Computed values

With vdW-DF2, we obtain for TiMo2 (Fmmm, no. 69) a V/N of 16.8 Å³/atom.
Calculations on LaIr3Rh2 (P6/mmm) with PET-OMat-S (machine-learned potential) yield a formation enthalpy of -0.34 eV/atom.
With WC, we obtain for Ba3Cu2Cd2As4 (P-3m1, no. 164) a formation enthalpy of -0.72 eV/atom.
With DFT-r2SCAN, we obtain for VNi6Bi (P4/mmm) (-2% biaxial strain in the (001) plane) a lowest zone-center optical phonon frequency (negative if imaginary) of -32.34 cm⁻¹.
Calculations on SiGe (R-3m, no. 166) with DFT-r2SCAN yield a V/N of 21.4 Å³/atom.
Calculations on AcCuTeO6 (P312, no. 149) with r2SCANh yield a calculated bandgap energy of 2.16 eV.
With r2SCAN+D3(BJ), we obtain for ZrPbS3Se (Cmc21, no. 36) an electron effective mass of 0.62 mₑ.
With PBEsol+DMFT, we obtain for RuTi2 (I4/mmm) a largest persistent d-electron local moment in the paramagnet of 0.126 μB, a largest instantaneous d-shell magnetic moment of 1.622 μB and a mass enhancement m*/m of 1.152.
Calculations on KBeSb (P-6m2, no. 187) with DFT-PBEsol yield a formation enthalpy of -0.21 eV/atom.
With DFT-r2SCAN, we obtain for Cd3ZnSTe3 (R3m) (+3% biaxial strain in the (11-20) plane) a strain energy of 13.59 meV per atom and a ⟨σ_∥⟩ (tension positive) of 2.307 GPa.
With PET-MAD-S 1.6 (machine-learned potential), we obtain for Cd4ZnTe5 (Imm2, no. 44) a compression modulus of 39 GPa.
With DFT-r2SCAN, we obtain for RaAu2F6 (Immm, no. 71) a V/N of 18.2 Å³/atom.